First-principles data

We ran ωB97M-V/SMD//B3LYP-D4 on the first transition state in the aqueous cleavage of the Si-F bond of Si(SiH3)3-F (a cluster model of silicon after a halogen's etch) by water (2 further explicit waters, in pure water, associative path; at this point: Si-O forms) and found that its Si-F Wiberg bond order (bond to the leaving group) is 0.46, its intrinsic atomic orbital charge on the central Si is 0.71 e, its intrinsic atomic orbital charge on the leaving F is -0.64 e and its Si-O Wiberg bond order (forming bond) is 0.42.
We ran ωB97M-V/SMD//B3LYP-D4 on the second transition state in the aqueous cleavage of the Si-F bond of Si(SiH3)3-F (a cluster model of silicon after a halogen's etch) by water (2 further explicit waters, in pure water, associative path; at this point: H transfer) and found that its Si-F Wiberg bond order (bond to the leaving group) is 0.36, its intrinsic atomic orbital charge on the central Si is 0.72 e and its intrinsic atomic orbital charge on the leaving F is -0.65 e.
We ran ωB97M-V/SMD//B3LYP-D4 on the second transition state in the aqueous cleavage of the Si-F bond of Si(OH)3-F by water (6 further explicit waters, in pure water, associative path; at this point: H transfer) and found that its Si-F Wiberg bond order (bond to the leaving group) is 0.49, its intrinsic atomic orbital charge on the central Si is 1.93 e and its intrinsic atomic orbital charge on the leaving F is -0.66 e.